{"formula": "theta-aluminum oxide", "xc": "r2SCAN meta-GGA", "elastic stiffness constant C11 [GPa]": 298, "elastic stiffness constant C12 [GPa]": 123, "elastic stiffness constant C13 [GPa]": 148, "elastic stiffness constant C22 [GPa]": 428, "elastic stiffness constant C23 [GPa]": 70.7, "elastic stiffness constant C33 [GPa]": 446}
{"formula": "Sr4N2F5", "sg": "Immm, orthorhombic", "xc": "r2SCAN meta-GGA", "elastic stiffness constant C11 [GPa]": 110, "elastic stiffness constant C12 [GPa]": 43.2, "elastic stiffness constant C13 [GPa]": 27.0, "elastic stiffness constant C22 [GPa]": 110, "elastic stiffness constant C23 [GPa]": 42.9, "elastic stiffness constant C33 [GPa]": 124}
{"formula": "Ca3CuAu", "sg": "C2/m, monoclinic", "xc": "r2SCAN meta-GGA", "elastic stiffness constant C11 [GPa]": 49.1, "elastic stiffness constant C12 [GPa]": 30.2, "elastic stiffness constant C13 [GPa]": 18.6, "elastic stiffness constant C22 [GPa]": 50.4, "elastic stiffness constant C23 [GPa]": 32.6, "elastic stiffness constant C33 [GPa]": 54.9}
{"formula": "Mg3Ag4Ga2", "sg": "C2/m, monoclinic", "xc": "r2SCAN meta-GGA", "elastic stiffness constant C44 [GPa]": 30.2, "elastic stiffness constant C55 [GPa]": 21.9, "elastic stiffness constant C66 [GPa]": 43.1, "elastic stiffness constant C15 [GPa]": -22.8, "elastic stiffness constant C25 [GPa]": 14.9, "elastic stiffness constant C35 [GPa]": 18.5}
{"formula": "Sr2Ni(PO4)2", "sg": "P21/c", "xc": "r²SCAN+U", "elastic stiffness constant C11 [GPa]": 151, "elastic stiffness constant C12 [GPa]": 48.2, "elastic stiffness constant C13 [GPa]": 56.6, "elastic stiffness constant C22 [GPa]": 113, "elastic stiffness constant C23 [GPa]": 54.4, "elastic stiffness constant C33 [GPa]": 139}
{"formula": "Sr2RhIr", "sg": "Amm2, orthorhombic", "xc": "r2SCAN meta-GGA", "elastic stiffness constant C11 [GPa]": 168, "elastic stiffness constant C12 [GPa]": 28.3, "elastic stiffness constant C13 [GPa]": 44.1, "elastic stiffness constant C22 [GPa]": 84.9, "elastic stiffness constant C23 [GPa]": 37.8, "elastic stiffness constant C33 [GPa]": 69.4}
{"formula": "AgVAsO6", "sg": "C2/c, monoclinic", "xc": "r2SCAN meta-GGA", "elastic stiffness constant C46 [GPa]": -2.9}
{"formula": "AgTi4(PO4)6", "sg": "P-1, triclinic", "xc": "r2SCAN meta-GGA", "elastic stiffness constant C44 [GPa]": 58.6, "elastic stiffness constant C55 [GPa]": 35.2, "elastic stiffness constant C66 [GPa]": 58.1, "elastic stiffness constant C14 [GPa]": 19.8, "elastic stiffness constant C15 [GPa]": -0.4, "elastic stiffness constant C16 [GPa]": -3.7}
{"formula": "petříčekite (copper diselenide)", "xc": "r2SCAN meta-GGA", "elastic stiffness constant C44 [GPa]": 29.5, "elastic stiffness constant C55 [GPa]": 17.0, "elastic stiffness constant C66 [GPa]": 43.8}
{"formula": "MgHfIrPd", "sg": "F-43m", "xc": "r2SCAN meta-GGA", "elastic stiffness constant C11 [GPa]": 191, "elastic stiffness constant C12 [GPa]": 157, "elastic stiffness constant C44 [GPa]": 73.2}
{"formula": "V12P7", "sg": "P-6", "xc": "r2SCAN meta-GGA", "elastic stiffness constant C11 [GPa]": 343, "elastic stiffness constant C12 [GPa]": 144, "elastic stiffness constant C13 [GPa]": 146, "elastic stiffness constant C33 [GPa]": 343, "elastic stiffness constant C44 [GPa]": 143}
{"formula": "CaAu2Si", "sg": "Cmcm, orthorhombic", "xc": "r2SCAN meta-GGA", "elastic stiffness constant C44 [GPa]": 27.3, "elastic stiffness constant C55 [GPa]": 26.4, "elastic stiffness constant C66 [GPa]": 14.7}